Simulation summary

We ran r2SCAN+U on Sr2CoReO6 (R-3) and found that its L* value is 52, its redness (a*) is 5, its CIELAB b* is 10 and its CIELAB chroma is 11.